Calculated properties

When rhombohedral CaZn2TeO6 (space group R3, rhombohedral) is calculated with PBEsol, the E_form is -1.74 eV/atom.